First-principles data

W9PoO30 (P1) by r2SCAN+U → elastic shear modulus 57 GPa, tensile modulus 125 GPa
AuHf4Te8 (P-3m1) by r2SCAN → elastic shear modulus 17 GPa, tensile modulus 45 GPa
BiICl4 (C2/c) by r2SCAN+D4 → density 3.90 g/cm³, energy relative to competing phases 41 meV/atom
Ti2Ho2O7 pyrochlore by r2SCAN → self-trapping energy of the hole polaron 0.41 eV, ε_STH − ε_VBM 1.58 eV
andalusite (Al2SiO5), ion: Cu, by: interstitial, directions: 1 by a search for hops corrected in HSE06 (with a learned potential, which alone relaxed some or all structures) → lowest barrier to long-range interstitial Cu migration with the HSE06 hybrid functional 3.45 eV
GeMoO4 (P2_1/c), (100)-oriented surface by r2SCAN+U → E_surf 1.46 J m-2
Si6C6H7 (Cm) by r2SCAN → E_form -0.20 eV atom⁻¹
Zr-Ni-In compound Zr4Ni2In5 (P2/m), (20-1)-oriented surface, spin-unpolarized by r2SCAN → E_surf 1.28 J m-2